Computed values

TaWGeSi3 (space group Cm, #8) by DFT-PBEsol → density of states within about 0.4 eV of the Fermi level 0.241 states/eV per atom
Hf2TiCrN4 (space group P-3m1, #164), (1+1) SL by PET-OMat-S (machine-learned potential) → elastic constant C44 112.5 GPa, Poisson's ratio (Hill average) 0.262, longitudinal speed of sound in a polycrystal 6.384 km/s, transverse speed of sound in a polycrystal 3.623 km/s, elastic Debye temperature 540.7 K
Hf3Zr3C2N2 (space group R3), 1 + 1 superlattice by DFT-PBE → volume 14.8 Å³ per atom
CrMoN2 (space group P-3m1, #164) by DFT-PBE (remark: doubtful) → volume 9.1 Å³ per atom
Mg4ZnCdAs4 (space group P-4m2, #115), (1+1) SL by DFT-PBE → density of states within about 0.4 eV of the Fermi level 0.154 states/eV per atom
zirconium nitride bromide, two-dimensional crystal by DFT (LDA) → ionization potential 6.52 eV
InGaPBi (space group P3m1) by PW91 → density of states within about 0.4 eV of the Fermi level 0.311 states/eV per atom
BiSbSe2Te, sheet, two layers, parallel, Se over Se by PBE+D3(BJ) → lattice constant a 4.139 Å, mean distance to the nearest neighbour 2.899 Å, height between the outermost atoms 17.98 Å, spacing of the two layers' centres 10.73 Å
BST50 (space group Pmm2, #25), (1+1) SL by DFT-PBE → volume 12.8 Å³ per atom
zirconium ditelluride, two-dimensional crystal, parallel-stacked bilayer, Te on top of Zr by PBE+D3(BJ) → density of states within about 0.2 eV of the Fermi level 0.320 states/eV per atom, binding energy of the two layers 0.440 J/m²
BAlSbAs (space group Pm, #6), (3+3) SL by PET-OMat-S (machine-learned potential) → volume 21.3 Å³ per atom
YFeCuNi3 (space group P-6m2, #187) by MACE-MPA-0 (machine-learned potential) → bulk modulus 144 GPa
Ba2F2IBr (space group P4mm, #99), (1+1) SL by DFT-PBEsol → density 5.384 g/cm³, mean distance to the nearest neighbour 2.921 Å, lattice constant a 4.520 Å, lattice constant c 7.843 Å, mean distance from I to its 18 nearest neighbours 3.920 Å, mean distance from Br to its 18 nearest neighbours 3.847 Å
zirconium(IV) chloride (space group P2/c, #13) by DFT (LDA) (remark: doubtful: it includes the strain energy of another functional's geometry) → energy of formation -2.01 eV per atom [experimental value: formation enthalpy = -962.32 kJ/mol]
TiZrSi (space group Cmcm, #63) by DFT-PBEsol → density of states within about 0.4 eV of the Fermi level 1.102 states/eV per atom
gallium(II) selenide, two-dimensional crystal, 180°-twisted bilayer with Se in the hollow position by DFT-HSE06 → electron affinity 3.46 eV